Relaxed structures from a DFT study of a Ga vacancy near the interface of HfO2 on GaN(0001)

They can include metastable forms and reference structures, such as a clean host or a free molecule. Learned potentials proposed many of the starting structures, and made any amorphous part.

A periodic cell (Ga74H4Hf36N75O73, charge +1, net moment 2 μB), relaxed in HSE06:
262
Lattice="11.4785 0 0 -0.4415 11.47 0 0.3635 -0.1144 23.3649" pbc="T T T"
N 8.916 2.633 0.025
N 5.773 3.438 0.044
N 6.721 0.454 0.065
N 0.577 1.644 0.131
N 2.565 4.03 0.127
N 10.941 4.758 0.134
N 4.872 6.428 0.108
N 10.262 7.9 0.065
N 0.989 10.293 0.097
N 8.004 5.67 0.245
N 1.841 7.079 0.211
N 7.004 8.662 0.191
N 4.163 9.375 0.191
N 3.653 1.025 0.305
N 9.331 10.967 0.291
Ga 4.368 4.609 0.731
Ga 0.544 8.475 0.719
Ga 8.828 9.112 0.69
Ga 2.796 10.636 0.744
Ga 8.482 0.878 0.782
Ga 5.385 1.67 0.834
Ga 10.701 2.942 0.778
Ga 7.542 3.822 0.767
Ga 1.232 5.294 0.813
Ga 9.821 6.145 0.822
Ga 5.844 10.112 0.83
Ga 2.238 2.242 0.888
Ga 6.636 6.887 0.941
Ga 3.565 7.655 0.931
Ga -0.341 11.443 0.954
N 8.464 0.783 2.735
N 7.57 3.828 2.733
N 4.444 4.592 2.713
N 0.506 8.418 2.699
N 8.886 9.159 2.687
N 2.731 10.694 2.725
N 5.374 1.563 2.763
N 2.264 2.274 2.812
N 10.666 3.016 2.756
N 1.346 5.331 2.76
N 9.772 6.122 2.766
N 6.666 6.871 2.834
N 3.581 7.641 2.834
N 5.827 9.998 2.771
N -0.379 11.444 2.847
Ga 6.706 0.296 3.413
Ga 3.611 1.002 3.395
Ga 0.497 1.769 3.449
Ga 8.897 2.551 3.405
Ga 5.795 3.345 3.391
Ga 2.692 4.072 3.394
Ga 11.073 4.81 3.401
Ga 8.019 5.595 3.418
Ga 4.894 6.345 3.428
Ga 1.786 7.12 3.389
Ga 10.216 7.916 3.37
Ga 7.137 8.689 3.386
Ga 4.059 9.449 3.391
Ga 0.977 10.169 3.398
Ga 9.31 10.931 3.391
N 3.608 0.998 5.34
N 5.803 3.303 5.345
N 2.708 4.056 5.347
N 1.803 7.106 5.343
N 10.211 7.888 5.33
N 7.142 8.655 5.332
N 4.05 9.416 5.329
N 0.948 10.168 5.34
N 9.324 10.931 5.342
N 6.699 0.246 5.351
N 0.496 1.763 5.388
N 8.891 2.527 5.368
N 11.091 4.809 5.36
N 8.02 5.576 5.363
N 4.921 6.345 5.365
Ga 3.58 7.636 5.943
Ga 8.458 0.731 6.006
Ga 5.373 1.506 5.987
Ga 2.276 2.262 5.981
Ga 10.652 3.037 6.025
Ga 7.564 3.796 6.006
Ga 4.471 4.56 5.983
Ga 1.38 5.316 5.991
Ga 9.787 6.104 5.988
Ga 6.703 6.875 5.965
Ga 0.489 8.393 5.982
Ga 8.897 9.156 6.008
Ga 5.814 9.919 5.979
Ga 2.717 10.678 5.966
Ga 11.091 11.435 5.982
N 11.529 -0.036 7.936
N 5.385 1.473 7.936
N 2.276 2.241 7.929
N 4.476 4.556 7.935
N 9.793 6.089 7.945
N 6.72 6.861 7.915
N 3.577 7.61 7.883
N 0.488 8.382 7.934
N 5.818 9.88 7.91
N 2.699 10.66 7.886
N 8.462 0.697 7.96
N 10.654 3.026 7.998
N 7.559 3.772 7.973
N 1.394 5.292 7.96
N 8.912 9.148 7.965
Ga 4.928 6.372 8.441
Ga 3.611 0.947 8.537
Ga 1.83 7.11 8.49
Ga 0.949 10.174 8.545
Ga 6.694 0.162 8.596
Ga 0.517 1.724 8.574
Ga 8.878 2.468 8.58
Ga 5.764 3.264 8.581
Ga 2.734 4.007 8.573
Ga 11.098 4.827 8.612
Ga 8.026 5.574 8.554
Ga 10.212 7.866 8.621
Ga 7.144 8.648 8.601
Ga 4.032 9.389 8.581
Ga 9.354 10.916 8.645
N 5.157 6.503 10.362
O 1.572 7.029 10.356
N 4.016 9.436 10.422
N 3.617 0.942 10.462
N 5.742 3.209 10.534
N 2.692 3.912 10.53
N 8.07 5.525 10.509
N 0.936 10.168 10.494
N 6.728 0.094 10.555
N 0.502 1.701 10.558
N 8.867 2.43 10.562
N 11.109 4.808 10.614
N 10.213 7.854 10.588
N 7.199 8.663 10.559
N 9.385 10.927 10.63
Ga 10.648 2.999 11.037
Ga 7.52 3.745 10.989
Ga 5.398 1.357 11.103
Ga 2.293 2.124 11.095
Ga 1.47 5.279 11.064
Ga 6.892 6.897 11.135
Ga 0.508 8.413 11.054
Ga 2.752 10.592 11.074
Ga 8.423 0.618 11.22
N 4.349 6.11 11.244
Ga 5.669 9.74 11.179
Ga 9.774 6.086 11.28
Ga 8.926 9.151 11.326
Ga 11.144 11.402 11.276
Ga 4.353 4.197 11.47
O 7.468 3.605 12.845
O 1.984 5.565 12.778
O 5.443 1.088 12.915
O 10.571 2.828 12.923
O 0.784 8.525 12.934
H 8.947 9.193 12.883
O 2.599 10.803 12.92
O 2.461 1.976 12.996
O 6.639 6.648 12.951
O 5.355 9.304 12.976
O 9.426 6.261 13.105
O 0.388 0.046 13.179
O 8.32 0.629 13.256
O 4.699 3.932 13.293
Hf 8.826 2.502 13.895
Hf 3.941 0.831 14.033
Hf 0.676 2.009 13.996
Hf 1.233 6.849 13.97
Hf 6.461 4.925 14.066
Hf 5.648 7.95 14.272
Hf 1.198 10.105 14.286
O 4.722 6.124 14.506
O 1.576 3.628 14.829
O 11.306 5.805 14.799
O 7.149 9.15 14.924
O 8.51 4.194 15.02
Hf 3.654 4.416 15.036
Hf 9.321 6.096 15.03
Hf 7.139 11.253 15.034
O 2.846 10.743 15.342
O 10.326 1.992 15.352
O 5.61 0.417 15.546
O 2.368 5.997 15.462
O 7.262 6.395 15.545
O 1.5 8.277 15.461
O 1.316 1.004 15.602
O 3.877 2.3 15.614
O 7.785 1.777 15.706
O 5.706 4.079 15.797
O 11.296 10.056 15.781
O 4.366 8.522 15.989
O 8.75 10.829 16.113
Hf 0.735 4.768 16.339
O 9.678 7.784 16.312
Hf 11.098 0.277 16.718
Hf 5.846 2.206 16.821
O 10.05 4.898 16.84
Hf 7.965 8.884 16.751
Hf 4.231 10.472 16.803
Hf 3.037 7.294 16.887
Hf 9.212 2.974 16.954
O 6.362 10.273 17.041
O 2.652 4.202 17.056
Hf 2.416 2.079 17.191
O 4.568 5.88 17.185
Hf 0.012 8.559 17.214
O 0.309 3.114 17.329
Hf 6.587 5.541 17.439
O 0.579 6.445 17.515
O 7.38 3.512 17.576
O 3.607 0.475 17.829
O 6.854 7.596 17.917
O 2.013 8.884 17.868
O 1.043 0.891 18.123
O 9.896 1.43 18.07
O 4.367 2.776 18.248
O 10.676 10.193 18.175
O 6.147 0.896 18.372
Hf 10.32 5.753 18.747
O 8.368 5.902 18.67
O 8.232 9.567 18.709
O 4.496 9.773 18.75
Hf 3.708 4.75 18.801
O 3.027 6.718 18.942
O 10.515 7.744 19.099
O 5.739 4.926 19.234
Hf 6.422 10.557 19.157
Hf 11.544 2.292 19.261
O 2.015 3.242 19.352
O 10.15 3.831 19.438
Hf 4.37 1.06 19.716
Hf 2.9 8.91 19.7
Hf 7.898 7.619 19.783
Hf 9.716 10.496 19.935
O 8.386 0.172 20.397
O 2.518 10.71 20.444
O 11.332 0.629 20.478
O 6.474 8.941 20.471
O 5.582 2.476 20.735
O 5.788 0.02 20.757
O 9.974 5.975 20.936
O 1.453 7.943 20.878
O 3.848 4.735 20.959
O 4.066 7.903 21.044
O 9.104 8.759 20.998
O 2.846 1.576 21.145
Hf 6.12 4.4 21.149
O 1.274 5.29 21.085
O 11.271 9.849 21.133
O 7.948 3.472 21.185
O 6.883 6.455 21.177
O 11.592 2.948 21.272
Hf 10.918 7.834 21.277
Hf 7.167 1.344 21.492
Hf 2.071 3.459 21.483
Hf 1.481 -0.059 21.597
Hf 9.967 4.025 21.607
Hf 2.694 6.496 21.577
Hf 5.776 8.049 22.097
H 8.237 5.799 22.625
H 9.777 10.896 22.646
H 3.983 1.018 22.658

A periodic cell (Ga74H4Hf36N75O73, net moment 1 μB), relaxed in HSE06:
262
Lattice="11.4785 0 0 -0.4415 11.47 0 0.3635 -0.1144 23.3649" pbc="T T T"
N 6.713 0.487 0.069
N 5.753 3.519 0.119
N 10.244 7.93 0.091
N 0.993 10.331 0.053
N 8.96 2.689 0.189
N 2.58 4.101 0.155
N 4.815 6.504 0.21
N 6.969 8.7 0.201
N 4.122 9.42 0.185
N 3.656 1.094 0.327
N 0.601 1.784 0.267
N 10.956 4.784 0.255
N 7.982 5.713 0.322
N 1.811 7.121 0.263
N 9.338 11.021 0.28
Ga 0.518 8.521 0.724
Ga 8.804 9.156 0.659
Ga 2.787 10.702 0.744
Ga 8.481 0.923 0.8
Ga 5.394 1.738 0.837
Ga 7.531 3.874 0.836
Ga 4.362 4.688 0.783
Ga 5.818 10.134 0.825
Ga 0.128 0.061 0.897
Ga 10.733 3.009 0.938
Ga 1.228 5.323 0.879
Ga 9.809 6.177 0.855
Ga 2.269 2.328 0.956
Ga 6.608 6.945 0.966
Ga 3.53 7.729 0.981
N 0.505 8.49 2.719
N 8.876 9.228 2.692
N 2.733 10.768 2.738
N 0.072 0.041 2.825
N 8.466 0.846 2.758
N 5.388 1.638 2.783
N 7.568 3.904 2.802
N 4.448 4.676 2.777
N 1.357 5.404 2.829
N 9.768 6.192 2.814
N 5.817 10.061 2.786
N 2.293 2.361 2.879
N 10.672 3.091 2.88
N 6.66 6.946 2.872
N 3.575 7.725 2.886
Ga 6.709 0.357 3.42
Ga 3.63 1.072 3.411
Ga 8.89 2.616 3.44
Ga 5.792 3.424 3.43
Ga 1.789 7.203 3.426
Ga 10.21 7.993 3.377
Ga 7.133 8.757 3.408
Ga 4.056 9.525 3.424
Ga 0.977 10.247 3.4
Ga 9.323 10.997 3.381
Ga 0.518 1.825 3.468
Ga 2.711 4.159 3.457
Ga 11.075 4.897 3.452
Ga 8.011 5.682 3.462
Ga 4.896 6.434 3.473
N 10.223 7.976 5.35
N 9.338 11.013 5.346
N 6.71 0.326 5.367
N 3.628 1.082 5.358
N 0.519 1.845 5.408
N 8.899 2.61 5.4
N 5.814 3.403 5.393
N 2.738 4.158 5.41
N 11.098 4.904 5.406
N 8.017 5.683 5.418
N 4.934 6.449 5.419
N 1.83 7.203 5.389
N 7.143 8.727 5.374
N 4.063 9.5 5.373
N 0.968 10.257 5.353
Ga 11.546 0.051 5.98
Ga 8.472 0.815 6.012
Ga 5.39 1.598 5.992
Ga 2.298 2.352 5.985
Ga 10.668 3.117 6.029
Ga 7.589 3.893 6.029
Ga 4.503 4.68 6.049
Ga 1.389 5.415 6.007
Ga 9.791 6.198 6.015
Ga 3.607 7.726 6.017
Ga 0.503 8.483 5.988
Ga 8.901 9.241 6.013
Ga 5.828 10.007 6.01
Ga 2.737 10.77 5.987
Ga 6.694 6.961 6.06
N 11.551 0.064 7.929
N 5.408 1.589 7.934
N 2.303 2.361 7.929
N 0.512 8.479 7.941
N 5.843 9.982 7.947
N 2.737 10.777 7.914
N 8.482 0.797 7.966
N 10.68 3.115 8.001
N 7.616 3.887 7.989
N 4.533 4.705 8.016
N 1.404 5.403 7.964
N 9.809 6.186 7.974
N 3.61 7.719 7.986
N 8.915 9.234 7.971
N 6.702 6.944 8.053
Ga 3.635 1.084 8.544
Ga 2.76 4.136 8.534
Ga 1.842 7.205 8.509
Ga 0.975 10.277 8.52
Ga 6.706 0.283 8.598
Ga 0.55 1.826 8.57
Ga 8.909 2.567 8.594
Ga 5.837 3.367 8.568
Ga 11.117 4.908 8.609
Ga 8.064 5.67 8.628
Ga 10.231 7.969 8.613
Ga 4.065 9.516 8.638
Ga 9.374 11.005 8.618
Ga 4.915 6.509 8.71
Ga 7.16 8.747 8.661
O 1.626 7.1 10.386
N 0.979 10.272 10.445
N 6.733 0.267 10.539
N 3.635 1.138 10.465
N 0.575 1.82 10.54
N 5.86 3.35 10.497
N 2.799 4.144 10.472
N 4.078 9.616 10.49
N 8.913 2.523 10.574
N 11.152 4.874 10.608
N 8.165 5.624 10.608
N 10.258 7.964 10.56
N 7.192 8.732 10.625
N 9.414 11.001 10.583
N 5.04 6.452 10.835
Ga 1.484 5.356 11.044
Ga 0.562 8.523 11.017
Ga 2.765 10.78 11.034
Ga 5.408 1.546 11.138
Ga 2.349 2.368 11.094
Ga 10.692 3.064 11.071
Ga 7.606 3.841 11.09
Ga 4.543 4.582 11.149
Ga 11.62 0.029 11.204
Ga 8.46 0.697 11.16
Ga 6.877 6.931 11.203
Ga 5.744 9.954 11.223
Ga 9.893 6.211 11.282
Ga 8.959 9.236 11.319
N 4.597 7.301 11.888
O 0.861 8.504 12.833
O 2.48 11.055 12.825
O 5.309 1.33 12.932
O 10.567 2.742 12.914
O 1.805 5.387 12.89
H 9.005 9.249 12.877
O 2.296 2.596 12.98
O 7.513 3.68 12.965
O 4.64 4.207 12.979
O 0.334 0.026 13.09
O 8.304 0.53 13.109
O 6.85 6.636 13.081
O 5.676 9.939 13.142
O 10.162 6.441 13.171
Hf 5.473 7.983 13.814
Hf 8.796 2.38 13.881
Hf 0.693 6.745 13.905
Hf 0.617 1.852 14.025
Hf 3.972 0.694 14.159
Hf 3.02 4.228 14.204
Hf 6.25 4.898 14.17
Hf 1.204 10.084 14.215
O 4.6 6.06 14.649
Hf 6.961 10.967 14.679
O 7.075 8.865 14.816
O 9.024 3.969 15.05
O 1.971 0.8 15.101
Hf 9.263 6.037 15.1
O 3.011 10.279 15.102
O 11.207 5.561 15.221
O 10.433 1.69 15.335
O 3.982 2.446 15.341
O 1.378 3.331 15.261
O 2.216 5.9 15.307
O 1.042 8.15 15.267
O 5.567 0.248 15.504
O 7.78 1.581 15.548
O 7.298 6.147 15.559
O -0.082 10.214 15.75
O 6.145 3.844 15.792
O 4.523 8.368 15.755
O 8.607 10.627 15.922
O 9.669 7.786 16.158
Hf 3.669 6.768 16.479
Hf 10.731 0.088 16.713
Hf 5.988 2.057 16.719
Hf 0.909 4.894 16.672
Hf 7.878 8.728 16.656
Hf 4.171 10.215 16.76
Hf 2.602 2.033 16.886
Hf 9.249 2.967 16.889
Hf 0.086 8.5 17.048
O 6.266 10.028 16.996
O 2.722 4.18 17.131
O 9.128 5.161 17.118
O 4.982 5.584 17.25
O 0.859 1.287 17.539
O 3.563 0.346 17.628
O 11.105 3.716 17.61
Hf 6.986 5.246 17.582
O 2.042 8.817 17.617
O 7.476 3.127 17.73
O 0.263 6.458 17.735
O 7.107 7.342 17.941
O 9.828 1.357 18.055
O 4.373 2.611 18.147
O 10.664 10.055 18.133
O 6.111 0.716 18.324
O 3.118 6.565 18.553
O 4.477 9.524 18.676
O 8.212 9.509 18.652
Hf 3.872 4.604 18.809
Hf 10.137 5.483 18.904
Hf 6.381 10.395 19.089
Hf 11.512 2.265 19.222
O 5.845 4.634 19.277
O 8.181 5.569 19.32
O 10.045 7.499 19.295
O 1.932 3.157 19.374
Hf 2.849 8.563 19.446
Hf 4.37 0.939 19.605
O 10.015 3.606 19.729
Hf 7.926 7.527 19.847
Hf 9.677 10.368 19.915
O 11.472 0.481 20.241
O 2.503 10.455 20.211
O 8.389 0.05 20.382
O 6.445 8.847 20.449
O 1.418 7.685 20.746
O 5.295 11.335 20.68
O 5.521 2.334 20.76
O 3.882 4.663 20.942
O 4.026 7.696 20.959
O 11.309 9.692 21.013
O 2.859 1.384 21.068
O 9.058 8.773 21.132
Hf 6.193 4.284 21.185
O 1.316 5.12 21.18
O 10.077 5.786 21.178
O 11.614 2.758 21.332
O 7.916 3.227 21.324
O 6.785 6.402 21.326
Hf 10.855 7.708 21.282
Hf 7.113 1.187 21.423
Hf 1.139 11.175 21.388
Hf 2.062 3.302 21.5
Hf 2.689 6.362 21.691
Hf 9.988 3.841 21.763
Hf 5.699 8.01 22.074
H 9.743 10.962 22.632
H 3.961 1.082 22.679
H 8.243 5.802 22.691

A periodic cell (Ga74H4Hf36N75O73, net moment 1 μB), relaxed in HSE06:
262
Lattice="11.4785 0 0 -0.4415 11.47 0 0.3635 -0.1144 23.3649" pbc="T T T"
N 6.722 0.411 0.095
N 8.95 2.589 0.087
N 5.782 3.357 0.088
N 2.569 3.965 0.117
N 4.896 6.37 0.122
N 1.839 7.016 0.143
N 10.25 7.866 0.107
N 0.993 10.244 0.123
N 0.568 1.574 0.194
N 10.979 4.713 0.159
N 6.997 8.625 0.217
N 4.167 9.335 0.227
N 8.011 5.627 0.276
N 9.33 10.915 0.337
N 3.667 0.966 0.368
Ga 4.375 4.554 0.714
Ga 0.558 8.419 0.701
Ga 8.816 9.068 0.725
Ga 8.486 0.833 0.79
Ga 10.734 2.899 0.818
Ga 7.55 3.776 0.777
Ga 1.265 5.253 0.796
Ga 9.837 6.1 0.825
Ga 5.84 10.069 0.845
Ga 2.796 10.584 0.764
Ga 5.391 1.609 0.876
Ga 2.246 2.189 0.893
Ga 6.631 6.849 0.944
Ga 3.558 7.594 0.886
Ga -0.337 11.371 0.995
N 4.448 4.56 2.718
N 0.517 8.38 2.709
N 8.887 9.125 2.726
N 8.473 0.751 2.757
N 5.381 1.527 2.807
N 2.271 2.243 2.83
N 10.681 2.99 2.79
N 7.581 3.802 2.753
N 1.361 5.306 2.762
N 9.782 6.09 2.78
N 6.669 6.842 2.85
N 3.582 7.607 2.819
N 5.83 9.965 2.801
N 2.733 10.655 2.762
N -0.372 11.403 2.89
Ga 6.717 0.262 3.425
Ga 3.611 0.967 3.403
Ga 8.907 2.524 3.407
Ga 5.803 3.321 3.386
Ga 2.699 4.045 3.392
Ga 11.088 4.789 3.405
Ga 8.027 5.574 3.421
Ga 4.892 6.32 3.42
Ga 1.8 7.092 3.392
Ga 10.228 7.883 3.377
Ga 7.136 8.654 3.401
Ga 4.061 9.405 3.396
Ga 0.985 10.127 3.419
Ga 9.312 10.9 3.411
Ga 0.508 1.736 3.461
N 5.815 3.293 5.342
N 6.71 0.228 5.368
N 3.608 0.978 5.356
N 0.503 1.749 5.403
N 8.906 2.516 5.374
N 2.709 4.048 5.352
N 11.097 4.804 5.371
N 8.024 5.577 5.373
N 4.918 6.338 5.373
N 1.818 7.098 5.364
N 10.222 7.873 5.351
N 7.142 8.637 5.358
N 4.053 9.391 5.362
N 0.957 10.147 5.374
N 9.331 10.914 5.367
Ga 8.47 0.727 6.009
Ga 5.378 1.497 5.964
Ga 2.281 2.255 5.978
Ga 10.665 3.031 6.028
Ga 7.58 3.792 5.99
Ga 4.479 4.547 5.968
Ga 1.382 5.313 5.995
Ga 9.789 6.092 6.005
Ga 6.695 6.858 5.982
Ga 3.587 7.613 5.978
Ga 0.497 8.373 6.004
Ga 8.899 9.138 6.016
Ga 5.821 9.909 5.983
Ga 2.724 10.665 5.982
Ga 11.1 11.424 5.992
N 11.543 -0.029 7.947
N 5.388 1.475 7.906
N 2.286 2.256 7.926
N 7.588 3.789 7.945
N 4.491 4.539 7.908
N 6.698 6.865 7.939
N 5.816 9.896 7.933
N 2.717 10.663 7.93
N 8.474 0.714 7.963
N 10.676 3.038 8.003
N 1.39 5.315 7.964
N 9.79 6.092 7.972
N 3.589 7.605 7.969
N 0.493 8.377 7.964
N 8.901 9.145 7.976
Ga 3.623 0.984 8.533
Ga 5.812 3.254 8.529
Ga 2.735 4.034 8.541
Ga 4.928 6.325 8.517
Ga 4.051 9.394 8.541
Ga 6.699 0.201 8.575
Ga 0.536 1.74 8.586
Ga 8.896 2.496 8.577
Ga 11.105 4.835 8.637
Ga 8.014 5.585 8.576
Ga 1.822 7.107 8.567
Ga 10.206 7.872 8.638
Ga 7.135 8.647 8.619
Ga 0.945 10.172 8.562
Ga 9.36 10.919 8.632
N 5.106 6.133 10.434
N 6.717 0.189 10.52
N 3.642 1 10.459
N 8.896 2.479 10.546
N 5.828 3.213 10.457
N 2.77 4.02 10.485
N 8.003 5.575 10.526
N 1.573 7.046 10.522
N 4.101 9.633 10.468
N 0.933 10.198 10.502
N 0.565 1.758 10.557
N 10.188 7.875 10.597
N 7.13 8.666 10.575
N 9.384 10.931 10.597
N 11.115 4.845 10.653
Ga 2.362 2.249 11.133
Ga 10.674 3.016 11.07
Ga 7.554 3.777 11.052
Ga 2.672 10.73 11.12
Ga 8.453 0.671 11.165
Ga 5.402 1.455 11.166
Ga 4.523 4.441 11.153
Ga 1.48 5.227 11.187
Ga 6.725 6.901 11.178
Ga 0.436 8.491 11.174
Ga 11.574 -0.012 11.263
Ga 9.719 6.113 11.305
Ga 8.887 9.162 11.335
Ga 5.831 9.93 11.294
O 10.595 2.792 12.914
O 7.506 3.697 12.917
H 8.844 9.25 12.888
O 2.492 11.047 12.887
O 5.359 1.265 12.965
O 2.483 2.398 13.015
O 4.786 4.213 12.968
O 2.074 5.302 12.962
O 6.352 6.904 12.975
O 0.559 8.638 13.023
O 0.335 0.095 13.123
O 8.309 0.625 13.077
O 9.238 6.258 13.063
O 5.67 9.945 13.121
O 3.262 8.074 13.377
Hf 8.809 2.484 13.898
Hf 1.594 7.105 13.899
Hf 0.69 1.939 13.998
Hf 6.434 5.123 14.095
Hf 3.913 0.841 14.191
Hf 5.051 8.057 14.185
Hf 3.342 4.367 14.378
Hf 1.243 10.195 14.359
O 4.685 6.041 14.613
Hf 6.866 11.098 14.606
O 11.43 5.997 14.709
O 8.98 4.115 15.036
Hf 9.442 6.208 15.006
O 6.757 9.047 15.012
O 1.878 0.822 15.155
O 1.479 3.433 15.198
O 3.085 10.491 15.204
O 10.451 1.85 15.358
O 7.74 1.733 15.496
O 3.968 2.543 15.464
O 2.402 5.937 15.456
O 1.392 8.298 15.535
O 5.575 0.403 15.557
O 7.428 6.306 15.557
O 6.006 4.107 15.776
O 11.313 10.196 15.794
O 8.522 10.753 15.865
O 9.669 7.963 16.225
O 4.274 8.406 16.176
Hf 0.684 4.974 16.331
Hf 10.696 0.195 16.682
Hf 6.014 2.242 16.706
Hf 7.814 8.889 16.66
Hf 9.366 3.161 16.887
O 9.946 5.276 16.864
Hf 4.203 10.41 16.884
Hf 2.964 7.155 17.029
Hf 2.518 2.224 17.055
Hf -0.024 8.602 17.165
O 6.23 10.182 17.187
O 4.648 5.882 17.323
O 2.429 4.35 17.361
Hf 6.679 5.482 17.415
O 0.829 1.228 17.545
O 7.534 3.466 17.57
O 11.361 3.628 17.613
O 0.677 6.596 17.552
O 3.539 0.532 17.729
O 6.92 7.512 17.897
O 2.026 8.899 17.906
O 9.792 1.465 18.034
O 4.424 2.837 18.11
O 10.618 10.219 18.187
O 6.106 0.932 18.356
O 8.196 9.591 18.684
Hf 3.828 4.743 18.794
O 8.399 5.797 18.837
Hf 10.373 5.635 18.86
O 4.404 9.881 18.882
O 3.06 6.724 19.091
O 10.364 7.662 19.145
Hf 11.518 2.275 19.192
O 5.866 4.855 19.242
Hf 6.379 10.582 19.196
O 2.118 2.741 19.328
Hf 4.342 1.159 19.622
O 10.078 3.739 19.655
Hf 7.93 7.606 19.707
Hf 2.841 8.944 19.74
Hf 9.642 10.489 19.958
O 11.401 0.573 20.305
O 8.361 0.186 20.443
O 6.437 8.918 20.439
O 2.327 10.717 20.392
O 5.559 2.519 20.697
O 5.722 0.082 20.761
O 1.351 5.119 20.775
O 1.337 7.897 20.858
O 3.901 4.71 20.952
O 9.028 8.766 21.025
Hf 6.162 4.424 21.142
O 10.069 5.906 21.086
O 3.995 7.933 21.144
O 6.894 6.468 21.18
O 2.957 1.49 21.335
O 11.675 2.845 21.3
O 7.937 3.43 21.288
Hf 10.825 7.843 21.306
O 11.155 9.88 21.256
Hf 2.14 3.348 21.427
Hf 2.63 6.443 21.42
Hf 7.099 1.36 21.515
Hf 1.426 -0.037 21.625
Hf 10.002 3.934 21.679
Hf 5.785 8.018 22.059
H 3.979 0.958 22.716
H 8.271 5.749 22.651
H 9.803 10.793 22.694
